## B substituting for Si at the Σ3 (112)[1-10] symmetric tilt grain boundary in diamond-cubic Si, charge state -1, single solute atom in a 1.45 nm² boundary cell
DFT (r2SCAN) results
remark: not checked against measurements; no finite-size charge correction; its zero is rough, as the thin grains aren't like the bulk
min E<sub>seg</sub> vs. substitutional solute in bulk Si (E<sub>seg</sub> < 0: segregation favored): -0.26 eV